1. InAlO₃ (R3̄c): SevenNet-l3i5 (machine-learned potential) B0 171 GPa
2. C15 ZrZn2 (Fd-3m), In substituting for Zn, 1 in 16: PBEsol substitutional energy 0.16 eV
3. CuAl₇ (Pmmm), neutral aluminum vacancy defect (site 1 of 4), 32-atom supercell: PBEsol average displacement of first-nearest-neighbor atoms away from the defect site -0.065 Å, largest atomic shift in the host crystal 0.564 Å
4. CoIr3C (P4/mmm): PET-OMat-S (machine-learned potential) volume 12.6 Å³ per atom
5. Nb2O5, neutral Nb vacancy (5-fold site) in a sheet, 28-atom cell: PBE (remark: doubtful) VBM depth below vacuum 8.72 eV
6. TaCu (R3̄m), (112̄0) facet, 9.8 Å thick film: WC E_vac − EF 3.49 eV
7. Ti₃CN₂ (P3̄m1), (101̄0) facet, 10.4 Å thick film: PBEsol mean nearest-neighbor separation 2.006 Å, film thickness t from the outermost nuclear positions 9.139 Å, smallest interatomic separation 1.885 Å
8. HfTaNbC₃ (Imm2), (010) facet, 4.5 Å thick film: rev-vdW-DF2 E_vac − EF 3.42 eV